{"compound": "Ba9W7O27", "space_group": "R-3m", "method": "DFT (r2SCAN)", "largest atomic magnetic moment [μB]": 0.65, "saturation magnetic polarisation Js [T]": 0.00, "abs((N_↑ − N_↓)/(N_↑ + N_↓)) at EF [%]": 0.00}
{"compound": "Ti2AuN", "space_group": "P6_3/mmc", "method": "DFT (r2SCAN)", "formation energy [eV per atom]": -1.23}
{"compound": "Sn2PBr", "space_group": "R-3m", "method": "r2SCAN+rVV10", "formation energy [eV per atom]": -0.25}
{"compound": "ordered NiGe0.5Si0.5", "space_group": "Pmmn", "method": "DFT (r2SCAN)", "formation energy [eV per atom]": -0.26}
{"compound": "Ta4WGeB2", "space_group": "I4/mcm", "system": "(114) surface", "method": "DFT (r2SCAN)", "specific surface energy [J/m2]": 3.08}
{"compound": "NaLiCdSnS4", "space_group": "P2/c", "system": "(20-1) surface", "method": "HSE06, as a correction to r2SCAN+rVV10", "HSE06 ionization potential [eV]": 5.91, "electron affinity χ calculated with HSE06 [eV]": 3.65}
{"compound": "NaSi2N3", "space_group": "Imm2", "system": "(010) surface", "method": "r2SCAN+rVV10", "specific surface energy [J/m2]": 1.69}
{"compound": "Zr5Ge3", "space_group": "P63/mcm", "method": "DFT (r2SCAN)", "cell volume per atom [Å3/atom]": 19.9}